Crystal, Space group, Functional, EST(h⁺) [eV], Separation between the STH level and the top of the valence band [eV]
SrNaHO, #129, r2SCAN meta-GGA, 0.47, 1.28